{"compound": "AgFPbSe", "space_group": "No. 129", "system": "-0.5% biaxial strain in the (001) plane", "method": "r2SCAN+rVV10+SOC", "volume [Å³ per atom]": 20}